DFT results

With HISS, we obtain for an As vacancy near the Al2O3/In0.5Ga0.5As(001) interface with As termination (d = 9.7 Å from interface 1 on the In0.5Ga0.5As side, upper In0.5Ga0.5As (001) face with As termination contacting Al2O3, 2×Ga + 2×In coordination) (remark: one site in one model; one charge is only metastable; the defect moves or rebonds away from this site; not converged with the cell's size; the same calculation in HSE06 missed its lab check) a thermodynamic charge transition level ε(-1/-3) referenced to the In0.5Ga0.5As valence band maximum of 1.23 eV and a thermodynamic charge transition level ε(-2/-3) referenced to the In0.5Ga0.5As valence band maximum of 1.04 eV.